First-principles data

- Cu2SbTe3 (space group Cc), Cd substituting for Cu (site 1 of 2), 1 in 12: DFT (PBEsol) substitution energy -0.43 eV
- AgCl3Cs (space group I4/mmm), Ba on the Cs site, substituted fraction x = 1/6: DFT (r2SCAN) (remark: doubtful: the cell, or its vacuum, may be too small for this result) mean distance from the doped site to its 12 nearest neighbours 3.506 Å